## scandium vanadium boride (ScVB<sub>2</sub>) [P2<sub>1</sub>/m, no. 11], (010) face, t<sub>film</sub> = 7.6 Å
DFT (PBE) results
remark: doubtful: it includes the strain energy of another functional's geometry
surface energy: 2.6 J/m²

## delafossite PdCoO2 [R-3m], (11-20) surface, 4.2 Å film
PET-OMAD-S (machine-learned potential) results
surface energy: 1.7 J/m²

## tantalum tungsten nitride (TaWN<sub>2</sub>) [P3m1, no. 156], (11-20) face, t<sub>film</sub> = 4.5 Å
MACE-MPA-0 (machine-learned potential) results
surface energy: 1.3 J/m²

## (010) BiSb<sub>3</sub>Se<sub>2</sub>Te<sub>4</sub> surface [Cm, no. 8], t<sub>film</sub> = 8.4 Å
DFT (PBE) results
surface energy: 0.2 J/m²

## scandium indium nitride (ScInN<sub>2</sub>) [P3m1, no. 156], (11-20) face, t<sub>film</sub> = 7.1 Å
DFT (PBEsol) results
surface energy: 1.6 J/m²

## Ta<sub>3</sub>WMo<sub>2</sub> intermetallic [Amm2, no. 38], (010) face, t<sub>film</sub> = 4.8 Å
PET-OMAD-S (machine-learned potential) results
surface energy: 3.3 J/m²

## akimotoite (magnesium metasilicate) [R-3, no. 148], (10-11) face, t<sub>film</sub> = 7.8 Å
DFT (PBE) results
remark: doubtful: it includes the strain energy of another functional's geometry
surface energy: 1.6 J/m²

## (0001) yttrium oxide surface [R-3c, no. 167], t<sub>film</sub> = 12.5 Å
DFT (PBEsol) results
surface energy: 1.5 J/m²
lab value: Y2O3 (cubic, Ia-3): mean surface energy = 1.66 J/m² (surface enthalpy)